First-principles data

As<sub>2</sub>CsMg<sub>3</sub>PZn (Pmm2, #25) | MACE-MPA-0+D3(BJ) (machine-learned potential) (remark: without LO-TO splitting) | highest-frequency Γ mode without LO–TO splitting 313 cm-1
Y2C3N6 (C2/m), +1.2% biaxial strain in the (001) plane | PBEsol (remark: doubtful) | hole effective mass (harmonic mean over directions) 1.456 mₑ
CuHfRh<sub>2</sub> (P4/mmm, #123) | HSE12s | calculated bandgap energy 0.0 eV
Ga2BP2As (I-4m2) | PET-OMat-S (machine-learned potential) | C44 62.46 GPa | Hill-averaged Poisson ratio 0.248 | empirically estimated Vickers hardness 8.215 GPa | longitudinal wave velocity of the polycrystalline aggregate 6.111 km s⁻¹ | v<sub>t</sub> (polycrystal) 3.539 km s⁻¹ | Debye temperature from elastic wave velocities 443.8 K
C<sub>3</sub>GaGe<sub>2</sub>NSi (Pm, #6) | r2SCAN+D3(BJ)-ATM | enthalpy of formation -0.1 eV per atom
Ir<sub>3</sub>Pb<sub>7</sub> (Im-3m, #229) | SevenNet-l3i5 (machine-learned potential) | enthalpy of formation 0.1 eV per atom
CCr<sub>2</sub>Sc<sub>2</sub>Si<sub>2</sub> (C2/m, #12), at 8 GPa | LDA | electronic density of states near the Fermi level (within about 0.2 eV) 0.380 states/eV per atom
Al<sub>4</sub>BaO<sub>7</sub> (C2/c, #15), +1.2% strain applied along the [001] axis | r²SCAN | E<sub>strained</sub> − E<sub>unstrained</sub> 0.942 meV per atom | σ<sub>uniaxial</sub> (tensile > 0) 2.024 GPa